Q: What does DFT-LDA give for SnSi2O6 in No. 21 (uniaxially strained by -1% along [010])?
A: The d_max from O to its first coordination shell is 1.604 Å and the avg. transverse strain εT is 0.329 %.

Q: What does rSCAN give for Fe3Co3Pt2 in No. 47 (uniaxially strained by +1.5% along [100])?
A: The calculated Eg is 0.00 eV.

Task: estimate the DFT (PBEsol) result for a sheet of MoSeTe (biaxial strain ε∥ = +3.6%).
Answer: calculated lowest direct bandgap 1.008 eV

Q: What does PET-OMAD-S (machine-learned potential) give for Lu2ZrN2S2 in No. 187?
A: The heat of formation is -1.47 eV atom⁻¹.

Q: What does PET-OMat-S (machine-learned potential) give for GeBi2Se2Te2 in No. 119 (remark: without LO-TO splitting)?
A: The maximum zone-center phonon frequency (no LO-TO splitting) is 140 cm-1.

Q: What does revTPSS give for Hf2ZrNbO8 in Amm2 (remark: doubtful: it includes the strain energy of another functional's geometry)?
A: The heat of formation is -3.19 eV atom⁻¹.

Task: estimate the EAM (force field) result for TiTaAl6 in No. 65 (+3% biaxial strain in (010), no Poisson relaxation).
Answer: ΔE vs. the undeformed cell 14.56 meV atom⁻¹ and average in-plane stress (tensile positive) 3.399 GPa

Q: What does rev-vdW-DF2 give for GeBi4Te7 in No. 164 (at 1 GPa)?
A: The dilatation ΔV/V is -2.590 %.